Calculated properties

When the Cl–vacancy complex (Cl_Se–V_Zn) in sphalerite ZnSe (charge -1) is calculated with DFT (r2SCAN) (remark: such values missed their lab check, which had only other elements), the initial-state chemical shift of the Se 3d binding energy with respect to the defect-free host, averaged over 3 atoms located 3.0 Å from the center of the defect is -1.07 eV, the initial-state chemical shift of the Zn 2p binding energy with respect to the defect-free host, averaged over 3 atoms located 3.1 Å from the center of the defect is -0.09 eV, the initial-state chemical shift of the Zn 2p binding energy with respect to the defect-free host, averaged over 4 atoms located 4.2 Å from the center of the defect is -0.50 eV, the initial-state chemical shift of the Se 3d binding energy with respect to the defect-free host, averaged over 3 atoms located 5.0 Å from the center of the defect is -0.12 eV and the initial-state chemical shift of the Zn 2p binding energy with respect to the defect-free host, averaged over 3 atoms located 5.0 Å from the center of the defect is -0.56 eV.